First-principles data

Crystal; Space group; Case; Functional; Remark; Effective mass of electrons [mₑ]; measured
Ge₂Si; Imma, no. 74; +2.25% shear deformation between [001] and [100]; rev-vdW-DF2; doubtful: the gap is so narrow that the bands may be inverted; 0.12; -
ordered BiSbS₁.₅Te₁.₅; Cm, no. 8; -; DFT (LDA); -; 0.16; -
BaAl₂ZrO₆; P4/mmm, no. 123; -; PW91; -; 0.62; -
YNbO₄; P4̄m2, no. 115; -; DFT (r2SCAN); doubtful; 0.68; -
Sn₃S₅Se; P3m1, no. 156; (0001) biaxial strain, ε = -1.5%; DFT (PBEsol); -; 0.35; -
ordered Ba₀.₅Ca₀.₅Hf₀.₅Zr₀.₅O₃; I4̄, no. 82; (100) biaxial strain, ε = +1%; DFT (r2SCAN); -; 1.16; -
NaPSe2; C2/m; -; DFT (r2SCAN); doubtful; 0.48; -
β-quartz SiO₂; -; -; TPSS; -; 0.54; SiO2 (amorphous): electron mass = 0.5 m_e (film, tunnelling effective mass, thermally grown thin oxide, Fowler-Nordheim tunnelling)
NbFeP; F-43m; -; DFT (r2SCAN); -; 0.29; -
In₃AlGa₂N₆; P31m, no. 157; uniaxially strained by +3% along [0001]; DFT (PBE); -; 0.08; -
YGaN₂; P3m1, no. 156; -; DFT (PBE); -; 0.16; -
MgTiO₃; R3̄, no. 148; in the MnTiO₃ lattice; LAK; doubtful; 3.85; -
In₂Ga₃AlN₆; Pm, no. 6; -; PBE+D3; -; 0.10; -
alpha-GeSe; Pnma, no. 62; -; MS2; -; 0.23; -
LaScS₃; Pnma, no. 62; (010) biaxial strain, ε = -1.5%; DFT (PBE); -; 0.53; -
Cs₂LiInCl₆; R3̄m, no. 166; -; DFT (PBE); -; 0.74; -
ordered CsAl₀.₅Ga₀.₅S₂; C2, no. 5; (001) biaxial strain, ε = -2.4%; rev-vdW-DF2; -; 0.37; -
Hg2Mg2S3Se; P3m1; -; DFT (r2SCAN); -; 0.13; -
AgH₄SbO₄; P2/m, no. 10; -; LAK; -; 0.63; -
Au₈O₃S; P4̄2m, no. 111; (001) biaxial strain, ε_∥ = +1.6%, ε_⊥ = 0; DFT (PBEsol); -; 0.58; -
IrHf₂TaO₈; Cmm2, no. 35; -; TPSS; doubtful; 0.63; -
CuSbI₄; P2/m, no. 10; -; vdW-DF2; -; 0.33; -
MgCd₂Se₃; P2₁, no. 4; uniaxially strained by -1% along [010]; DFT (PBEsol); doubtful: it relaxed to a cell whose proportions differ from the given one's by over 8%; 0.11; -
PbCd₂S₃; Cc, no. 9; uniaxially strained by -3.6% along [010]; RPBE; -; 0.62; -
ordered Hg₀.₅Zn₀.₅S; P3m1, no. 156; at p = 3 GPa; DFT (PBEsol); -; 0.07; -
SnZnSSe; P-6m2; -; rev-vdW-DF2; -; 0.22; -
CdZnS2; Pm; +1.5% biaxial strain in the (001) plane, other dimensions held; PBE+D3(BJ); -; 0.14; -
ZnGeO2; P4mm; on the lattice of SnGeO2; DFT (LDA); -; 0.68; -
cubic HfO2; Fm-3m; -; DFT (PBEsol); -; 0.78; -
Sc2In2AlN5; Imm2; -; DFT (LDA); doubtful; 0.18; -
B₆N₅P; Amm2, no. 38; -; DFT (r2SCAN); -; 0.46; -
ordered Hf₀.₂₅Ti₀.₇₅O₂; Immm, no. 71; -; GLLB-SC; doubtful; 1.33; -